| Formula | Space group | System | Method | Remark | Isotropic ²⁹Si hyperfine coupling a [MHz] | Axial ²⁹Si hyperfine coupling b (A∥ = a + 2b) [MHz] |
|---|---|---|---|---|---|---|
| diamond cubic Si | Fd-3m | interstitial Rh, charge +1, spin 1, about Td symmetry, nucleus: Si with 4 Si at 2.35 Å, 5.93 Å from the atom with the most spin, mean of 12 alike | PBEsol on HSE06 geometries | not a gapped ground state in this method; the isotropic part lacks core polarization | -0.89 | -0.32 |
| 4H-SiC | P6₃mc, hexagonal | Au_{Si} center, 4H polytype, charge 0, spin 3/2, on the hexagonal site of Si, about C3v symmetry, nucleus: Si with 4 C at 1.86 to 1.88 Å, 3.11 Å from the atom with the most spin, mean of 3 alike | HSE06 | the isotropic part lacks core polarization | 3.24 | -0.26 |